Calculated properties

Calculations on the radium lutetium tantalum oxide Ra2LuTaO6 in Fm-3m (gap: own, wavelength: 266, thickness: 500) with r²SCAN with independent particles and PBE0's gap, at long wavelengths yield an independent-particle refractive index in the long-wavelength limit of 1.99 and a zero-frequency birefringence at the independent-particle level of 0.000.

Calculations on the magnesium nickel boride MgNi3B2 in P6_222 with r2SCAN yield a mass density of 6.26 g/cm³, an energy relative to competing phases of -118 meV/atom, a cohesive energy (E_coh) of 5.07 eV/atom and a total DOS at the Fermi energy of 0.21 per eV per atom.

With r2SCAN, we obtain for delafossite CuAlO2 in R-3m (temperature: 300) a r2SCAN BTE 4ph share of heat-carrying phonon scattering at room temperature of 9.5 % and a MFP below which phonons contribute 50% of κ_lat at room temperature (r²SCAN, BTE) of 81.3 nm.

Calculations on calcite-type VBO3 (double counting: following, bands: r2scan, kelvin: 600, wavelength: 633) with r²SCAN+DMFT at 600 K with no U on the anions yield a reflectance at a wavelength of 633 nm from dynamical mean-field theory of 12 %, an α_DMFT(λ = 633 nm) of 3.1 per μm, a photon energy at which an insulator's DMFT absorption coefficient reaches 5 μm⁻¹ of 2.4 eV and an α_sol (200 nm film, DMFT) of 36 %.

With vdW-DF-cx, we obtain for Mo2Os2N in P63/mmc a V/N of 12.7 Å³/atom.

With r²SCAN+rVV10, we obtain for Zr(SeO3)2 in Pa-3 a magnetization M of 0.00 μB per atom.

With r2SCAN, we obtain for Zn5Ga12O2N14 in Imm2 a V/N of 13.1 Å³/atom.

With r2SCAN, we obtain for DyPd2Sn in Fm-3m a relative width of the superconducting gap distribution on the Fermi surface (r2SCAN functional) of 47 %, a r2SCAN superconducting coherence length in the clean limit of 44 nm, a defect-free London length λL of 70 nm, an electron–phonon coupling constant times mean square phonon energy in r2SCAN of 58 meV² and a r2SCAN logarithmically averaged phonon energy ħω_log of 4.3 meV.